Calculated properties

1. ordered Sn0.125Si0.875C (Pm), neutral vacant silicon site (site 4 of 7), pure-element reservoirs, 32-atom supercell: GGA-PBE energy of formation 6.61 eV
2. LiBaF3 (lithium barium fluoride) (Pm-3m), neutral lithium interstitial, pure-element reservoirs, 40-atom supercell: GGA-PBEsol energy of formation 3.56 eV
3. C4Si3Ta (P3m1), neutral vacant tantalum site, pure-element reservoirs, 32-atom supercell: r²SCAN (remark: doubtful: it includes the strain energy of another functional's geometry) energy of formation 3.12 eV
4. MoSi2-type CuHf2, neutral hafnium-on-copper antisite, Hf-rich case, periodic cell with 27 atoms: r²SCAN energy of formation 2.27 eV
5. AgBr3Cl3Cs2In (Fmm2), neutral indium interstitial, pure-element reservoirs, 30-atom supercell: GGA-PBEsol energy of formation 1.22 eV
6. Cd3Hg3S2Se4 (P3m1), neutral vacant mercury site (site 1 of 3), pure-element reservoirs, 36-atom supercell: r²SCAN energy of formation 2.71 eV
7. HfSnO4 (Cmmm), neutral Sn vacancy, under +3% of biaxial strain in the (001) plane ({001} on the underlying tetragonal axes), 24-atom cell, from the pure elements: GGA-PBE (remark: doubtful: it includes the strain energy of another functional's geometry) energy of formation 10.79 eV
8. Al2NP (R3m), neutral P vacancy, under +0.75% of biaxial strain in the (0001) plane (on the ordered crystal's own axes), 28-atom cell, from the pure elements: MACE-MPA-0 (machine-learned potential) energy of formation 1.99 eV